[LAK on r2SCAN geometries] a-InGaZnO4, O atom (bonded to 1 In and 2 Ga; 3.41 Å from the defect) at an O vacancy (charge +2; the missing O was bonded to 2 Ga and 1 Zn; nearest metals Ga at 2.3 Å, Zn at 2.6 Å, Ga at 3.0 Å, Ga at 3.4 Å and Zn at 3.4 Å) (remark: such values missed their lab check; a learned potential made the glass): quadrupole coupling C_Q of ¹⁷O = 3.64 MHz